Simulation summary

* lone rhodium adatom at an A step on Rh(111) whose edge has tin in every second site: transition-state theory on RPBE with PBEsol's prefactor (remark: the same calculation in r2SCAN+rVV10 missed its lab check on barriers; the added element's arrangement is assumed) edge-diffusion jump rate per path along the base of the step at 25 °C 280 s⁻¹, edge-diffusion jump rate per path along the base of the step at 100 °C 31000 s⁻¹, edge-diffusion jump rate per path along the base of the step at 250 °C 6.6e+06 s⁻¹, edge-diffusion jump rate per path along the base of the step at 400 °C 1.3e+08 s⁻¹
* a single Ru adatom at an A step (with a square microfacet) of Ir(111): transition-state theory on r²SCAN+rVV10 (remark: this method missed its lab check on barriers; functionals disagree on its spin) edge-diffusion jump rate per path along the base of the step at 25 °C 8.3e-05 s⁻¹, edge-diffusion jump rate per path along the base of the step at 100 °C 0.21 s⁻¹, edge-diffusion jump rate per path along the base of the step at 250 °C 1500 s⁻¹, edge-diffusion jump rate per path along the base of the step at 400 °C 220000 s⁻¹